Simulation summary

According to DFT (r2SCAN), the Σ25 (710)[001] symmetric tilt grain boundary in diamond-cubic Si (remark: from thin grains and few k-points, so it can be tenths of an eV off; the cell has a built-in field) has an E_HOMO − E_VBM,bulk of -0.22 eV and an energy of the lowest empty state relative to the bulk conduction-band edge of 0.04 eV.